r²SCAN gives orthorhombic Ni3Co2As2 (Ibam, No. 72) a maximum integrated spin magnetization within an atomic sphere of 1.07 μB and a stabilization energy of the best altermagnetic state over the best competing magnetic state of -27 meV per magnetic atom.